DFT results

## initially bare Rh(100), after adsorbing 27.9 F per nm², 1.15 nm² cell
r2SCAN+rVV10 results
remark: a rebuilt layer, which a real surface needn't reach; from a provisional projection; its electronic state is in doubt; r2SCAN+rVV10's magnetism here may be an artefact
mean ICOHP of the intact Rh–Rh back bonds before modification, for surface Rh bonded to 1 F of the added atoms: -1.19 eV
average back-bond ICOHP to Rh after surface modification (unbroken bonds, surface Rh with 1 added F): -1.22 eV